{"formula": "beta-Ga2O3", "sg": "C2/m", "case": "Zn on Ga's site, charge +1, spin 1, on the Ga site with 4 O at a mean 1.84 Å, about Cs symmetry, nucleus: Ga with 4 O at 1.82 to 1.87 Å, 3.22 Å from the atom with the most spin, mean of 2 alike", "xc": "DD-PBE0 on HSE06 geometries", "quadrupole coupling eQVzz/h of ⁶⁹Ga [MHz]": 20.8, "net spin on the atom (in its Voronoi cell) [electrons]": -0.003}
{"formula": "GaN (gallium(III) nitride)", "case": "nitrogen-on-gallium antisite defect, charge +3, spin 1/2, about Cs symmetry, nucleus: Ga with 4 N at 1.93 to 1.95 Å, 1.95 Å from the atom with the most spin", "xc": "HSE06", "quadrupole coupling eQVzz/h of ⁶⁹Ga [MHz]": 13.5, "field-gradient asymmetry η": 0.49, "net spin on the atom (in its Voronoi cell) [electrons]": -0.002, "net s spin on the atom (in its PAW sphere) [electrons]": -0.005, "net p spin on the atom (in its PAW sphere) [electrons]": -0.010, "net d spin on the atom (in its PAW sphere) [electrons]": 0.010}
{"formula": "InGaZnO₄ (IGZO)", "sg": "P2/m", "case": "substitutional cobalt impurity at the gallium site, Ga and Zn ordered in rows, charge 0, spin 2, about Cs symmetry, nucleus: Ga with 5 O at 1.88 to 2.10 Å, 3.08 Å from the atom with the most spin", "xc": "PBEsol on HSE06 geometries", "quadrupole coupling eQVzz/h of ⁶⁹Ga [MHz]": 4.85, "net spin on the atom (in its Voronoi cell) [electrons]": -0.002}